- CCHCH2CCCHCHC* → CCH2CHC* + CCHCHC* on CN-precovered Ru(0001) (2.0 CN/nm²), periodic surface cell of 1.02 square nanometres: r2SCAN+rVV10//rev-vdW-DF2 (remark: the same calculation in rev-vdW-DF2 missed its lab check on clean surfaces' barriers; close to its periodic image, so may depend on the cell's size) energy barrier for the surface reaction from the adsorbed initial state 0.89 eV, reverse reaction barrier with respect to separately adsorbed products 1.43 eV, transition-state energy relative to that on the clean surface, both referenced to the gas phase 0.16 eV
- cleavage of hydrogen from surface-bound HCN, with CN and H both staying adsorbed, on θ-CuAl2(001) terminated by aluminum: optB88-vdW//rev-vdW-DF2 (remark: the same calculation in rev-vdW-DF2 missed its lab check; the surface itself rearranges) energy barrier for the surface reaction from the adsorbed initial state 1.03 eV, transition-state energy relative to the gas-phase reactant -0.82 eV
- surface decomposition of SiHBr* to SiH* + Br* on the Si termination of TiSi2(111) in the C54 phase: RPBE//rev-vdW-DF2 energy barrier for the surface reaction from the adsorbed initial state 0.54 eV
- decomposition of adsorbed CH3C(CH)CH to adsorbed CH3C(C)CH and adsorbed H on the nitrogen-terminated (10-11) face of ε-TaN: r2SCAN+rVV10//rev-vdW-DF2 (remark: the same calculation in rev-vdW-DF2 missed its lab check; the barrier may be far too high, as the path may not begin at the reactant's lowest pose) energy barrier for the surface reaction from the adsorbed initial state 1.11 eV
- F atom transfer from adsorbed SiHF2 to the Si-terminated NiSi2(111) surface, leaving SiHF*: rev-vdW-DF2 (remark: this method missed its lab check) energy barrier for the surface reaction from the adsorbed initial state 0.89 eV
- the reaction CH2NH2* → CH2NH* + H* on Ni/Si-terminated NiSi(111): r2SCAN+rVV10//rev-vdW-DF2 (remark: the same calculation in rev-vdW-DF2 missed its lab check) energy barrier for the surface reaction from the adsorbed initial state 0.70 eV
- H atom transfer from adsorbed CH2 to the Al-terminated Al3Ti(110) surface, leaving CH*: RPBE//rev-vdW-DF2 energy barrier for the surface reaction from the adsorbed initial state 0.71 eV
- cleavage of the Al–N(CH3)2 bond in adsorbed Al(N(CH3)2)Cl2, yielding AlCl2* + N(CH3)2*, on Al/Ir-terminated IrAl(110): RPBE//rev-vdW-DF2 energy barrier for the surface reaction from the adsorbed initial state 1.01 eV, transition-state energy relative to the gas-phase reactant -0.19 eV
- the reaction cyclo[CH2CH2CH2CH2CH2]* → cyclo[CH2CH2CH2CH2CH]* + H* on Si-terminated TaSi2(10-12): optB88-vdW//rev-vdW-DF2 (remark: the same calculation in rev-vdW-DF2 missed its lab check; the barrier may be too low, as DFT didn't follow the whole path) energy barrier for the surface reaction from the adsorbed initial state 1.31 eV, transition-state energy relative to the gas-phase reactant 0.78 eV
- dissociation of adsorbed CH2NH2 into adsorbed CHNH2 and H on the Co/Si-terminated CoSi2(110) surface: r2SCAN+rVV10//rev-vdW-DF2 (remark: the same calculation in rev-vdW-DF2 missed its lab check) energy barrier for the surface reaction from the adsorbed initial state 1.04 eV
- dissociation of adsorbed CH3CCH into adsorbed CH3CC and H on the Al/Rh-terminated RhAl(110) surface: RPBE//rev-vdW-DF2 energy barrier for the surface reaction from the adsorbed initial state 1.33 eV, transition-state energy relative to the gas-phase reactant -0.12 eV
- the reaction Al(CH3)Cl2* → Al(CH3)Cl* + Cl* on Al/Co-terminated CoAl(110): RPBE//rev-vdW-DF2 (remark: the saddle is mainly another motion than the bond's breaking) energy barrier for the surface reaction from the adsorbed initial state 0.03 eV, transition-state energy relative to the gas-phase reactant -0.74 eV